Formula  Space group  Theory  Result
AlHf4N4  No. 87  GGA-PBEsol  elastic tensor component C33 537.3 GPa; elastic tensor component C44 102.8 GPa; isotropic Poisson ratio (VRH) 0.303; polycrystalline longitudinal elastic wave velocity v_l 5.300 km s⁻¹; isotropic aggregate V_S 2.817 km s⁻¹; Debye characteristic temperature from elastic data 408.2 K
As2Ge2HfZr  No. 99  r2SCAN meta-GGA  elastic tensor component C33 234.6 GPa; elastic tensor component C44 48.47 GPa; isotropic Poisson ratio (VRH) 0.245; polycrystalline longitudinal elastic wave velocity v_l 5.087 km s⁻¹; isotropic aggregate V_S 2.958 km s⁻¹; Debye characteristic temperature from elastic data 368.1 K
AgNPtSr2  No. 123  HSE06 hybrid DFT  elastic tensor component C33 242.8 GPa; elastic tensor component C44 27.38 GPa; isotropic Poisson ratio (VRH) 0.275; polycrystalline longitudinal elastic wave velocity v_l 3.931 km s⁻¹; isotropic aggregate V_S 2.190 km s⁻¹; Debye characteristic temperature from elastic data 256.3 K
FeTi5  No. 123  GGA-PBEsol  elastic tensor component C33 167.8 GPa; elastic tensor component C44 62.64 GPa; isotropic Poisson ratio (VRH) 0.325; polycrystalline longitudinal elastic wave velocity v_l 6.167 km s⁻¹; isotropic aggregate V_S 3.142 km s⁻¹; Debye characteristic temperature from elastic data 423.2 K
TaNi2Si3  P-4m2  GGA-PBEsol  elastic tensor component C33 280.6 GPa; elastic tensor component C44 58.60 GPa; isotropic Poisson ratio (VRH) 0.321; polycrystalline longitudinal elastic wave velocity v_l 5.844 km s⁻¹; isotropic aggregate V_S 2.998 km s⁻¹; Debye characteristic temperature from elastic data 414.0 K
B2Ba2MgO6  No. 166  GGA-PBEsol  elastic tensor component C33 109.8 GPa; elastic tensor component C44 10.48 GPa; isotropic Poisson ratio (VRH) 0.398; polycrystalline longitudinal elastic wave velocity v_l 5.001 km s⁻¹; isotropic aggregate V_S 2.060 km s⁻¹; Debye characteristic temperature from elastic data 301.6 K
CaCuPtSi2  No. 119  GGA-PBEsol  elastic tensor component C33 205.4 GPa; elastic tensor component C44 62.13 GPa; isotropic Poisson ratio (VRH) 0.309; polycrystalline longitudinal elastic wave velocity v_l 5.123 km s⁻¹; isotropic aggregate V_S 2.693 km s⁻¹; Debye characteristic temperature from elastic data 352.4 K
Pb5SiSn2  No. 160  r2SCAN meta-GGA  elastic tensor component C33 64.09 GPa; elastic tensor component C44 13.80 GPa; isotropic Poisson ratio (VRH) 0.306; polycrystalline longitudinal elastic wave velocity v_l 2.770 km s⁻¹; isotropic aggregate V_S 1.464 km s⁻¹; Debye characteristic temperature from elastic data 145.8 K
HfS3Se3Ti2  No. 156  rVV10  elastic tensor component C33 42.80 GPa; elastic tensor component C44 11.48 GPa; isotropic Poisson ratio (VRH) 0.245
TiSb2O6F2  P-3  rVV10  elastic tensor component C33 36.37 GPa; elastic tensor component C44 8.59 GPa; isotropic Poisson ratio (VRH) 0.295
Al2CaCu4  No. 139  GGA-PBEsol  elastic tensor component C33 207.4 GPa; elastic tensor component C44 42.82 GPa; isotropic Poisson ratio (VRH) 0.293; polycrystalline longitudinal elastic wave velocity v_l 5.470 km s⁻¹; isotropic aggregate V_S 2.960 km s⁻¹; Debye characteristic temperature from elastic data 401.6 K
MoNiTi2  No. 123  r2SCAN meta-GGA  elastic tensor component C33 285.6 GPa; elastic tensor component C44 34.58 GPa; isotropic Poisson ratio (VRH) 0.377; polycrystalline longitudinal elastic wave velocity v_l 5.708 km s⁻¹; isotropic aggregate V_S 2.537 km s⁻¹; Debye characteristic temperature from elastic data 348.7 K
RuCoNiAl3  P3m1  GGA-PBEsol  elastic tensor component C33 378.5 GPa; elastic tensor component C44 87.17 GPa; Drude ħω_p (rms average over x, y and z) 4.337 eV; ħω_p,ab 4.339 eV; c-axis unscreened plasma energy 4.332 eV; bulk resistivity × MFP, directional mean 13.42 10⁻¹⁶ Ω m²
AlPd2Sr  No. 194  GGA-PBEsol  elastic tensor component C33 72.30 GPa; elastic tensor component C44 23.06 GPa; isotropic Poisson ratio (VRH) 0.291; polycrystalline longitudinal elastic wave velocity v_l 3.954 km s⁻¹; isotropic aggregate V_S 2.147 km s⁻¹; Debye characteristic temperature from elastic data 257.1 K
Sc2O2BrI  P4mm  rev-vdW-DF2  elastic tensor component C33 34.50 GPa; elastic tensor component C44 7.15 GPa; isotropic Poisson ratio (VRH) 0.265
HfN3NbZr  No. 187  GGA-PBEsol  elastic tensor component C33 566.5 GPa; elastic tensor component C44 137.8 GPa; isotropic Poisson ratio (VRH) 0.260; polycrystalline longitudinal elastic wave velocity v_l 7.155 km s⁻¹; isotropic aggregate V_S 4.073 km s⁻¹; Debye characteristic temperature from elastic data 602.8 K